Tl2BaSe2 [R-3m] was studied in r2SCAN+rVV10, where its calculated direct band gap equals 1.87 eV.